crystal	space group	system	theory	remark	result
Ag_Sc in ScSi(010) (Sc termination, depth 2.6 Å)	-	axes c < a < b	r2SCAN+rVV10 on rescaled rev-vdW-DF2 geometries	the same calculation in rev-vdW-DF2 missed its lab check on pure metals	substitution energy (Ag taken from solid Ag, Sc returned to solid Sc) 2.75 eV; segregation energy (from the like site 4.8 Å deep, negative if this site is favored) -0.01 eV
hydroxylated monoclinic ZrO2(001), with 7.5 bridging OH per nm²	-	surface Zr atom (bonded to 6 O, and to N of the adsorbate; 1.1 Å below the adsorbate-free surface's top heavy atom) beside the adsorbed product of the step O-H* + Ta(NMe2)5 → O-Ta(NMe2)4* + HNMe2, coverage 0.93 per nm²	r2SCAN ΔSCF on r2SCAN+rVV10 geometries	its lab check passed, but had no case like this; its calibration, in a metal, may not carry over; the product may have lower forms; less sure for a transition metal in a compound	core-level Zr 3d5/2 binding energy (from the vacuum level of the adsorbate-free surface, calibrated to one measured line) 186.63 eV
N1 Ta1	Fm-3m	self-supporting film (orientation (110), thickness 0.47 nm), 3 atomic layers, 300 K, current along [001]	PBEsol + non-self-consistent spin-orbit coupling on rescaled r2SCAN geometries	not checked against measurements; functionals differ widely on its moments	ballistic conductance per width (Fermi level shifted by -0.2 eV) 5.37 G₀/nm; ballistic conductance per width (Fermi level shifted by -0.1 eV) 5.67 G₀/nm; ballistic conductance per width (Fermi level shifted by +0.1 eV) 6.09 G₀/nm; ballistic conductance per width (Fermi level shifted by +0.2 eV) 5.59 G₀/nm
CuCl2(001) surface	-	reaction Cu(OiPr)* + Cl* → Cu vacancy + CuCl(OiPr)(g) at a top Cu atom (originally bonded to 4 Cl), 1.67 nm² cell	RPBE//r2SCAN+rVV10	not checked against measurements; a lower magnetic state may exist; its electronic state is in doubt	desorption energy of the etch product 0.66 eV
transition state of the gas-phase protolysis MoO2F2 + CH3CH(CH3)OH → MoO2(CH3CH(CH3)O)F + HF	-	singlet path	ωB97X-D3(BJ)	-	magnitude of the imaginary frequency 464 cm-1; total Hirshfeld charge on the first reactant's atoms -0.11 e
gaseous Sc(SMe)3⁺	-	doublet, rearranged, cation of: tris(methanethiolato)scandium	ωB97X-D3(BJ)	-	Hirshfeld charge on the Sc atom 0.55 e; Hirshfeld spin population on the Sc atom 0.00
the reaction IrF6* → IrF5* + F* on Ir(211) precovered with 5.5 H per nm²	-	1.09 nm² cell	rev-vdW-DF2	this method missed its lab check on clean surfaces' barriers; it binds differently on the clean surface	energy of the transition state less that on the clean surface, both relative to the gas 1.10 eV
reconstructed SiO2 (α-cristobalite) (101) with NH2, after adsorbing 4.9 HCl per nm²	-	removal of one surface atom as H2O(g), 1.63 nm² cell	HSE06//r2SCAN+rVV10	not checked against measurements; an upper bound; the surface is metastable, as it has a lower form	removal energy (at the easiest site found, with any ligands taken from the surface) 5.45 eV
amorphous In-Ga oxide (In:Ga = 1:5)	-	In atom (bonded to 6 O at 2.13 to 2.32 Å), defect-free, quenched sample 8	HSE06 on r2SCAN geometries	such values missed their lab check, which had only other elements; a learned potential made the glass	quadrupole coupling C_Q of ¹¹⁵In -146 MHz
rock salt AlN with Li on 16.7% of the cation sites and P on 16.7% of the cation sites	-	stress-free, one quasi-random Al32Li8P8N48 cell	r2SCAN+rVV10	-	effective coordination number of N 4.5; mean bond length of N 1.923 Å
3C-SiC	F-43m	C_Si-C_Si, 3C polytype, charge +1, spin 1/2, about Cs symmetry, nucleus: Si with 4 C at 1.87 to 1.90 Å, 1.9 Å from the atom with the most spin, mean of 2 alike	HSE06	-	net spin on the atom (in its Voronoi cell) 0.008 electrons; net s spin on the atom (in its PAW sphere) -0.004 electrons; net p spin on the atom (in its PAW sphere) -0.008 electrons; net d spin on the atom (in its PAW sphere) 0.010 electrons
pristine p(2×2)-reconstructed Ge(100) with buckled dimers	-	F atom (in F4W; bonded to W; F-W 1.84 Å; one of 2 alike) of the adsorbed product of the step WF5* → WF4* + F* (earlier: WF6 dissociates at its bond to F), coverage 0.78 per nm²	r2SCAN ΔSCF on r2SCAN+rVV10 geometries	not checked against measurements; the product may have lower forms	initial-state part of the F 1s shift (relative to F bonded to W in gaseous WF6) -1.46 eV